We ran HSE06 on a Zn–Mn defect pair (ZnGa–MnGa) in hexagonal gallium mononitride (charge -1, spin 2, about Cs symmetry, nucleus: Ga with 4 N at 1.92 to 1.96 Å, 3.16 Å from the atom with the most spin, mean of 2 alike) (remark: the isotropic part lacks core polarization) and found that its isotropic hyperfine parameter a(⁶⁹Ga) is 10.1 MHz and its anisotropic part (A∥ − a_iso)/2 of the ⁶⁹Ga hyperfine interaction is 0.73 MHz. We ran DD-PBE0 on HSE06 geometries on a Fe–C defect pair (FeGa–CO) in β-gallium sesquioxide (charge +1, spin 2, on the Ga site with 6 O at a mean 2.00 Å and the O site with 3 Ga at a mean 1.87 Å, about Cs symmetry, nucleus: Ga with 4 O at 1.83 to 1.86 Å, 3.35 Å from the atom with the most spin, mean of 2 alike) (remark: may be spin-contaminated; the isotropic part lacks core polarization) and found that its isotropic hyperfine parameter a(⁶⁹Ga) is 8.22 MHz and its anisotropic part (A∥ − a_iso)/2 of the ⁶⁹Ga hyperfine interaction is 0.95 MHz. We ran r2SCAN on HSE06 geometries on Mg on Ga's site next to a vacancy of P in zinc-blende GaP (space group F-43m) (charge +1, spin 1/2, about C3v symmetry, nucleus: Ga with 4 P at 2.36 to 2.39 Å, 3.66 Å from the atom with the most spin, mean of 6 alike) (remark: this charge is never the stable one; the isotropic part lacks core polarization; in a test radical the isotropic part was over 25% off the all-electron value) and found that its isotropic hyperfine parameter a(⁶⁹Ga) is 25.6 MHz and its anisotropic part (A∥ − a_iso)/2 of the ⁶⁹Ga hyperfine interaction is 2.02 MHz. When Ti in an interstitial position (Tiᵢ) in cubic gallium monoarsenide (charge +2, spin 1, about C3v symmetry, nucleus: Ga with 4 As at 2.36 to 2.53 Å and 1 Ti at 2.71 Å, 2.71 Å from the atom with the most spin) is calculated with r2SCAN on HSE06 geometries (remark: the isotropic part lacks core polarization; in a test radical the isotropic part was over 25% off the all-electron value), the isotropic hyperfine parameter a(⁶⁹Ga) is -12.9 MHz and the anisotropic part (A∥ − a_iso)/2 of the ⁶⁹Ga hyperfine interaction is -0.03 MHz.